Calculated properties

[r2SCAN meta-GGA] K2VO2(AsO4) in P21: formation energy = -2.09 eV per atom
[r2SCAN meta-GGA] Mg₂HfZrN₄ in Imma, orthorhombic: magnetic moment = 0.00 μB per atom
[GGA-PBE] La₂ZrO₅ in P2₁/m, monoclinic: volume = 16.6 Å³ per atom
[r²SCAN+U] YCrO₃ in R3c, rhombohedral: formation energy = -3.17 eV per atom
[r2SCAN meta-GGA] EuPtSb in Pnma, orthorhombic: shear modulus = 43 GPa, Young's modulus = 112 GPa
[GGA-PBE] TmLuAu₂ in Fm3̄m, cubic: volume = 22.2 Å³ per atom
[r²SCAN+rVV10] Tl3As2Cl9 in P-1, no spin: theoretical least direct gap = 3.22 eV
[r²SCAN+U] V₂O₃F in C2/m, monoclinic: volume = 10.7 Å³ per atom
[GGA-PBEsol] PmZnSbO in P4/nmm, tetragonal: formation energy = -1.68 eV per atom
[GGA-PBE] AlSi7 in I-42m: magnetic moment = 0.00 μB per atom
[r²SCAN+rVV10] CdTe₂ in Pa3̄, cubic: magnetic moment = 0.00 μB per atom
[r2SCAN meta-GGA] Ba3HfRe2O9 in Cmmm: formation energy = -2.76 eV per atom
[r²SCAN+DMFT on the frontier bands at 600 K, paramagnetic] CsCrSe₂ in R3̄m, rhombohedral, bands: r2scan, kelvin: 600: paramagnet's gap by DMFT on the frontier bands = 2.9 eV, paramagnet's lasting local moment along one axis by DMFT on the frontier bands = 3 μB, instantaneous local moment along one axis by DMFT on the frontier bands = 2.99 μB
[r2SCAN meta-GGA] RhP₂ in Pnnm, orthorhombic: formation energy = -0.68 eV per atom
[GGA-PBE] YCo₂B₆ in Cmmm, orthorhombic: density = 5.47 g/cm³, cohesive energy = 6.06 eV/atom, states at Fermi level = 0.49 per eV per atom
[r2SCAN meta-GGA] Rb₂Ni₃Te₄ in Fmmm, orthorhombic: formation energy = -0.54 eV per atom